First-principles data

We ran DFT (r2SCAN) on the (110) surface of Mg₂AsN₃ (Cmc2₁) and found that its surface energy σ is 1.68 J/m².
We ran DFT (r2SCAN) on the (110) surface of LaCo₄Al (Cmmm) and found that its surface energy σ is 1.58 J/m².
We ran r2SCAN+U on the (010) surface of MnFe₂F₈ (Cmmm) and found that its surface energy σ is 0.47 J/m².
We ran r2SCAN+rVV10 on the (120) surface of barium tantalum oxynitride (BaTaO₂N) (Pmc2₁) and found that its surface energy σ is 1.52 J/m².
When the (102̄) surface of LiLa₃HfTiO₉ (Pc) is calculated with DFT (r2SCAN), the surface energy σ is 1.10 J/m².
When the (111) surface of KNaMoO₂F₄ (P4/nmm) is calculated with r2SCAN+rVV10, the surface energy σ is 0.17 J/m².
When the (201) surface of ordered W₀.₅Mo₀.₅S₄ (Pc) is calculated with r2SCAN+D4 (remark: may be polar), the surface energy σ is 0.57 J/m².
When the (111) surface of Mo(N₃)₂N (P4mm) is calculated with DFT-PBEsol, the surface energy σ is 0.17 J/m².
We ran r2SCAN+rVV10 on the (101) surface of Pb3YbSn2S8 (P1) (remark: perhaps lowered by a distortion) and found that its surface energy σ is 0.40 J/m².
We ran DFT (r2SCAN) on the (231) surface of FeNi₄ (I4/m) and found that its surface energy σ is 2.40 J/m².
When the (11-22) surface of HfTiMnNiSi2 (P31m) is calculated with r2SCAN+rVV10, the surface energy σ is 2.27 J/m².
We ran DFT (r2SCAN) on the (011) surface of BeCN2 (Cc) and found that its surface energy σ is 0.70 J/m².